Calculated properties

With PBEsol, at the ground state's structure, we obtain for orthorhombic CaAl₂S₄ (Fddd) a predicted Ce³⁺ 5d level position below the host CBM of 1.47 eV.
Calculations on the (001) surface of tetragonal ordered Ta₂Se₀.₅S₀.₅ (P4/nmm) with r²SCAN+D4 yield a vacuum work function of 3.7 eV.
With HSE, we obtain for orthorhombic KTaTeO₆ (Imma) a magnetization M of 0.0 μB/atom.
Calculations on triclinic Gd₃Lu₄ScH₈O₈ (P1) with r²SCAN+U ΔSCF, scaled to measurement yield a predicted lowest Ce³⁺ 4f → 5d excitation energy of 2.63 eV.
Calculations on NaLiO (Pnma) with HSE yield a calculated smallest direct band-gap energy Eg,dir of 5.43 eV.
Calculations on the (101) surface of Ba5Au6 (Cmmm) with r²SCAN yield an E_surf of 0.5 J m⁻².
With r²SCAN+rVV10, we obtain for hexagonal CsCdAs (P6₃/mmc) a calculated energy gap of 0.2 eV.
Calculations on tetragonal Ti₂MnCu₂Cd₂ (I4/mmm) with r²SCAN yield a density of 7.84 g/cm3, a formation energy with respect to competing phases of 27 meV atom⁻¹, a cohesive energy per atom of 3.32 eV per atom and a DOS at EF of 0.38 per eV per atom.